Simulation summary

We ran PBE on orthorhombic GeSi₃C₃Sn (space group #25) (ε_[100] = -3%, uniaxial) and found that its longest Si bond length in the first coordination shell is 1.927 Å and its average transverse strain is 0.784 %.
When orthorhombic AlCo₅Si₂ (space group #55) is calculated with PBE, the net spin moment is 0.23 Bohr magnetons per atom.
When AgSbO3 (space group R-3) (on the lattice of NaSbO3) is calculated with r²SCAN (remark: doubtful), the directionally averaged hole effective mass (harmonic mean) is 2.203 m_e.
We ran LDA (VWN) on rhombohedral SnPbCl₄ (space group #166) and found that its calculated band gap is 2.16 eV.